Computed values

Task: estimate the r2SCAN meta-GGA result for Sr2FeAlO6 (P4/mmm).
Answer: magnetic moment 0.00 μB per atom

Task: estimate the r2SCAN+rVV10 result for CsK(ClO4)2 (R-3m).
Answer: bulk modulus 21 GPa

Task: estimate the r2SCAN+U result for LiCr2F6 (Pc).
Answer: volume 11.3 Å³ per atom

Q: What does r2SCAN+U give for La2Be2MnO7 (P21212)?
A: The formation energy is -3.02 eV per atom.

Q: What does r2SCAN meta-GGA give for CaMn2OsO6 (P1)?
A: The largest atomic moment is 3.82 μB, the magnetisation is 0.61 T and the lead of parallel spins over the best other order is 1 meV per magnetic atom.

Task: estimate the r2SCAN+rVV10 result for Hg2O (Pccn).
Answer: magnetic moment 0.00 μB per atom

Task: estimate the r2SCANh result for CsNaMoO4 (P3).
Answer: calculated least direct gap 5.95 eV, density 3.99 g/cm³ and energy above competing phases 28 meV/atom

Task: estimate the DFT (PBE) result for V2B4O7(BO3) (P321).
Answer: density 3.29 g/cm³, energy above competing phases 63 meV/atom, cohesive energy 6.56 eV/atom and states at Fermi level 0.10 per eV per atom

Task: estimate the HSE06 hybrid DFT result for Fr3Sb2Cl9 (R3m).
Answer: calculated least direct gap 3.96 eV

Task: estimate the r2SCAN meta-GGA result for Sr2FeTiO6 (P4/mmm).
Answer: largest atomic moment 3.15 μB, magnetisation 0.39 T, size of the spin polarisation at Fermi level 55 % and lead of parallel spins over the best other order 12 meV per magnetic atom

Task: estimate the r2SCAN+rVV10 result for ZnZr2N2Cl4 (R-3m).
Answer: bulk modulus 43 GPa

Task: estimate the HSE06 hybrid DFT result for K2Ag2HfS4 (C222).
Answer: calculated least direct gap 3.29 eV